Calculated properties

GGA-PBEsol run on ordered Cs0.5K0.5CaSb (#99) finished: orientationally averaged effective hole mass (harmonic average) = 0.845 m₀, arithmetic mean of the Voigt and Reuss shear moduli = 8.39 GPa, VRH Young's modulus = 21.96 GPa, elastic modulus C11 = 38.21 GPa, elastic modulus C12 = 5.48 GPa